Calculations on the (010) surface of CdGa4Bi4S (R3m) (6.6 Å film) with r2SCAN yield an electron affinity (EA) of 4.13 eV.

Calculations on a (0001) slab of Mo2W3 (No. 166) (13.6 Å slab) with MS-PBEl (remark: doubtful: it includes the strain energy of another functional's geometry) yield an E_surf of 3.71 J/m².

Calculations on a (11-20)-oriented film of Hf2YN3 (thickness ≈ 10 Å, indices referred to the ordered cell, La substituted for the outermost Y) with PBEsol yield an average nearest-neighbor distance ⟨dNN⟩ of 2.197 Å, an out-of-plane distance between the outermost atoms of 9.000 Å and a substituent–host nearest-neighbor distance in the film of 2.556 Å.

With r2SCAN+D3(BJ)-ATM+SOC, we obtain for As_Ru in B2 RuTi (No. 221) (1 out of 16) (remark: doubtful: it includes the strain energy of another functional's geometry) a substitution energy E_sub of 1.45 eV.

With HSE06, we obtain for AlCo3WTi2Ge2 (No. 6) (remark: doubtful: it includes the strain energy of another functional's geometry) a formation energy of -0.22 eV per atom.

With r2SCAN+SOC, we obtain for a (10-10) slab of PtV3Zr2 (No. 194) (4.4 Å slab) (remark: doubtful: it includes the strain energy of another functional's geometry) an E_surf of 2.34 J/m².

With HSE06, we obtain for InCuAgAu2 (No. 160) (remark: doubtful: it includes the strain energy of another functional's geometry) a formation energy of 0.06 eV per atom.

Calculations on W_Ti in L12 Co3Ti (1 out of 8) with optB88-vdW (remark: doubtful) yield a total spin magnetic moment of the cell of 0.002 μB.

With PBEsol, we obtain for Sn3Cu2Ag (R-3c) a bulk modulus K of 86 GPa.

Calculations on Sr substituting for Ba in Ba2Pd3AuIn4 (C222) (1 in 6) with PBEsol yield a substitution energy E_sub of 0.02 eV.

With r2SCAN+SOC, we obtain for Cd_Al (site 3 of 3) in Al5Ni4Ru (No. 123) (1 out of 20) (remark: doubtful: it includes the strain energy of another functional's geometry) a substitution energy E_sub of 1.82 eV.

Calculations on Al_Zn in ZnMgS2 (No. 31) (1 out of 16) with PBEsol (remark: doubtful) yield a total spin magnetic moment of the cell of 0.249 μB and a maximum site-projected spin moment of 0.020 μB.